According to DFT (LDA), FePdP(100) [P4/nmm] (film 7.2 angstroms in thickness) (remark: doubtful) has a work function of 5.15 eV. According to MACE-MPA-0 (machine-learned potential), TiAlPt10P2 [I4/mmm] has a transverse speed of sound in a polycrystal of 2.007 km/s and an elastic Debye temperature of 271.3 K. At the DFT (r2SCAN) level, HfVSn2O8 [Immm] shows a bulk modulus of 221 GPa. At the HISS level, TaW3Mo4(010) [Immm] (film 4.5 angstroms in thickness) (remark: doubtful: it includes the strain energy of another functional's geometry) shows a surface energy of 3.53 J/m2. According to mBEEF, the (110) surface of Sc2ZnAl [P4/mmm] (9.3 Å film) (remark: doubtful: it includes the strain energy of another functional's geometry) has a surface energy of 1.38 J/m2. According to r2SCAN+rVV10, La3Ni2N3P2(100) [I4/mmm] (film 7.5 angstroms in thickness) has a work function of 2.87 eV. At the r2SCAN-L level, BaSrCu3O5 [Amm2] (remark: doubtful: it includes the strain energy of another functional's geometry) shows an energy of mixing from Sr2Cu3O5 and Ba2Cu3O5 in the Cmmm structure of 12.68 meV/atom. At the PBEsol+DMFT level, Ir3Rh15Al17Ga [Cm] shows a largest lasting moment of a d shell in the paramagnet of 0.058 μB and a largest instantaneous moment of a d shell of 1.127 μB. According to hybrid DFT (HSE06), a neutral silver-on-magnesium antisite in MgAu5Ag2 [C2/m] (32-atom cell, μi = μi(pure element)) (remark: doubtful: it includes the strain energy of another functional's geometry) has a formation energy of 1.45 eV. At the DFT (r2SCAN) level, MnFe2Ni3(110) [Amm2] (film 3.7 angstroms in thickness) shows a net magnetic moment of 2.14 μB/atom. At the DD-r2SCANH level, Se substituting for S (site 2 of 3) in As2S5 [C2/c] (5% Se) shows a calculated widest gap near the Fermi level of 2.321 eV and a calculated gap between filled and empty levels of 2.321 eV. In experiments on undoped As2S5 (amorphous), the optical gap is 2.2 eV (optical absorption edge). At the MACE-MPA-0 (machine-learned potential) level, Au4InSnSb2 [I4/mmm] shows an elastic constant C44 of 2.75 GPa and a Poisson's ratio (Hill average) of 0.412. According to hybrid DFT (HSE06), a neutral antimony vacancy (site 3 of 4) in Zr3Pd4Sb4 [P1] (33-atom cell, μi = μi(pure element)) (remark: doubtful: it includes the strain energy of another functional's geometry) has a formation energy of 3.45 eV. According to hybrid DFT (HSE06), the (100) surface of RbAgGaF6 [C2] (8.6 Å film) has a density of states within about 0.2 eV of the Fermi level of 0.537 states/eV per atom. According to r2SCAN+D3(BJ), Re substituting for Nb in fergusonite LaNbO4 [C2/c] (1 in 4) has a net spin moment of the cell of 2 μB. At the DFT (r2SCAN) level, a neutral palladium-on-rhodium antisite (site 2 of 3) in Y4Rh3Pd [P4/mmm] (32-atom cell, μi = μi(pure element)) shows a formation energy of -0.04 eV.